First-principles data

HSE06 ΔSCF on r2SCAN+rVV10 geometries run on bare α-Al2O3 (0001) substrate, surface Al atom (bonded to 5 O; 0.7 Å below the adsorbate-free surface's top heavy atom) beside reacted AlEt3 (split into C2H5Al (on O) and 2 × C2H5 (on Al)), θ = 0.73 nm⁻² (remark: its lab check passed, but had no case like this; its calibration, in a metal, may not carry over; other products may be lower) finished: Al 2p3/2 binding energy (referenced to the vacuum level of the adsorbate-free surface, calibrated to one measured line) = 78.59 eV
RPBE ΔSCF on r2SCAN+rVV10 geometries run on adsorbate-free Al(111), surface Al atom (bonded to 6 Al, and to Cl of the adsorbate; 0.4 Å above the adsorbate-free surface's top heavy atom) beside reacted SiCl4 (split into Cl3Si (on Al) and Cl (on Al)), θ = 0.91 nm⁻² (remark: its lab check passed, but had no case like this; other products may be lower) finished: Al 2p3/2 binding energy (referenced to the Fermi level, calibrated to one measured line) = 73.02 eV, XPS chemical shift of Al 2p3/2 from the substrate component = 0.38 eV
r2SCAN ΔSCF on r2SCAN+rVV10 geometries run on low-cristobalite SiO2 (101) facet terminated by single silanols at 4.9/nm², Al atom (in C6H19AlHfN3O2; bonded to 2 O, and to 2 O of the surface) of the adsorbed product of the step Al-O-H* + Hf(NMe2)4 → Al-O-Hf(NMe2)3* + HNMe2 (earlier: AlMe3 monomer binds at O-H and loses Me as CH4, then H2O replaces the grafted group's Me with OH, releasing CH4 (twice)), θ = 0.61 nm⁻² (remark: its lab check passed, but had no case like this; its calibration, in a metal, may not carry over; the product may have lower forms) finished: Al 2p3/2 binding energy (referenced to the vacuum level of the adsorbate-free surface, calibrated to one measured line) = 80.01 eV
PBEsol ΔSCF on r2SCAN+rVV10 geometries run on clean AlN(10-10) slab, surface Al atom (bonded to 3 N, and to F of the adsorbate; level with the adsorbate-free surface's top heavy atom; Al-N 1.82 to 2.05 Å, Al-adsorbate F 1.76 Å) beside intact adsorbed WF6, θ = 1.08 nm⁻² (remark: its lab check passed, but had no case like this; partly dissociated, with a bond stretched by over 18%; its calibration, in a metal, may not carry over; at best metastable, as a reacted form is lower) finished: Al 2p3/2 binding energy (referenced to the vacuum level of the adsorbate-free surface, calibrated to one measured line) = 79.07 eV
RPBE ΔSCF on r2SCAN+rVV10 geometries run on clean NiAl(110) slab, surface Al atom (bonded to 6 Ni and 2 Al, and to Cl of the adsorbate; 0.2 Å above the adsorbate-free surface's top heavy atom; one of 2 alike) beside intact adsorbed MoO2Cl2, θ = 1.08 nm⁻² (remark: its lab check passed, but had no case like this; its calibration, in a metal, may not carry over) finished: Al 2p3/2 binding energy (referenced to the Fermi level, calibrated to one measured line) = 72.91 eV
r2SCAN ΔSCF on r2SCAN+rVV10 geometries run on clean RuAl(110) slab, surface Al atom (bonded to 6 Ru and 3 Al, and to S of the adsorbate; level with the adsorbate-free surface's top heavy atom) beside adsorbed atomic S, θ = 1.00 nm⁻² (remark: its lab check passed, but had no case like this; its calibration, in a metal, may not carry over) finished: Al 2p3/2 binding energy (referenced to the Fermi level, calibrated to one measured line) = 72.19 eV
PBEsol ΔSCF on r2SCAN+rVV10 geometries run on β-Si3N4(0001) with 6.0 NH2 and 6.0 NH per nm², Al atom (in C4H10AlO; bonded to O and C, and to 3 N of the surface) of the adsorbed product of the step N-H* + AlMe2(OiPr) → N-AlMe(OiPr)* + CH4, coverage 0.67 per nm² (remark: its lab check passed, but had no case like this; its calibration, in a metal, may not carry over; the product may have lower forms) finished: Al 2p3/2 binding energy (referenced to the vacuum level of the adsorbate-free surface, calibrated to one measured line) = 77.09 eV
PBEsol ΔSCF on r2SCAN+rVV10 geometries run on gaseous trimethylaluminium dimer (Al2Me6), Al atom (bonded to 4 C; one of 2 alike), free molecule (remark: its lab check passed, but lacked some of these elements; its calibration, in a metal, may not carry over) finished: aluminum 2p3/2 ionisation energy referred to the vacuum level and calibrated against one measured line = 78.85 eV
PBEsol ΔSCF on r2SCAN+rVV10 geometries run on OH-terminated 4H-SiC(0001) (one OH per surface Si atom), Al atom (bonded to 3 C, and to O of the surface) of intact adsorbed AlEt3, θ = 1.02 nm⁻² (remark: its lab check passed, but had no case like this; an idealized termination; its calibration, in a metal, may not carry over) finished: Al 2p3/2 binding energy (referenced to the vacuum level of the adsorbate-free surface, calibrated to one measured line) = 76.90 eV
r2SCAN ΔSCF on r2SCAN+rVV10 geometries run on bare C54-TiSi2(001), Al atom (bonded to 2 C and Cl, and to Si and Ti of the surface) of intact adsorbed AlMe2Cl, coverage 0.64 per nm² (remark: its lab check passed, but had no case like this; the thin slab distorts; the surface is metastable, as it has a lower form; its calibration, in a metal, may not carry over; at best metastable, as a reacted form is lower) finished: Al 2p3/2 binding energy (referenced to the Fermi level, calibrated to one measured line) = 73.39 eV
PBEsol ΔSCF on r2SCAN+rVV10 geometries run on (111)-oriented TiN with O on every N site of the next growth layer and H attached to one of every three such O atoms, Al atom (bonded to 2 C and Cl, and to O of the surface) of intact adsorbed AlMe2Cl, θ = 1.08 nm⁻² (remark: its lab check passed, but had no case like this; an idealized termination; its calibration, in a metal, may not carry over) finished: Al 2p3/2 binding energy (referenced to the Fermi level, calibrated to one measured line) = 73.43 eV
PBEsol ΔSCF on r2SCAN+rVV10 geometries run on gaseous tris(dimethylamido)aluminium dimer ([Al(NMe2)3]2), Al atom (bonded to 4 N; one of 2 alike), free molecule (remark: its lab check passed, but lacked some of these elements; its calibration, in a metal, may not carry over) finished: aluminum 2p3/2 ionisation energy referred to the vacuum level and calibrated against one measured line = 78.22 eV